* 5-layer stack of H-MoTe2 in AbA BcB CaC AbA CaC stacking, stacking listed bottom to top, anions in uppercase: rev-vdW-DF2 (remark: not checked against measurements) lattice constant (fixed at the monolayer value) 3.523 Å, ΔV (top vacuum − bottom vacuum) -117.4 mV, OOP 2D polarization (positive when pointing up) -1.039 pC/m
* 6L MoS$_2$ (AbA/BcB/CaC/AbA/CaC/AbA), stacking listed bottom to top, anions in uppercase: DFT (LDA) (remark: not checked against measurements) lattice constant (fixed at the monolayer value) 3.120 Å, ΔV (top vacuum − bottom vacuum) -251.1 mV, OOP 2D polarization (positive when pointing up) -2.223 pC/m
* bilayer of SnSSe (Se-Sn-S from the bottom) on SnSSe (S-Sn-Se from the bottom) sliding from AbC AcB to AbC BaC stacking, stacking listed bottom to top, anions in uppercase: optB86b-vdW (remark: not checked against measurements) lattice constant (fixed at the monolayer value) 3.751 Å, change in the electrostatic potential step (top vacuum minus bottom vacuum) -24.0 mV, switchable 2D polarization (half the absolute change in out-of-plane dipole moment per unit area) 0.106 pC/m, second-order 2D elastic constant C$_{11}$ of a single sheet 67.7 N/m, second-order 2D elastic constant C$_{12}$ of a single sheet 16.4 N/m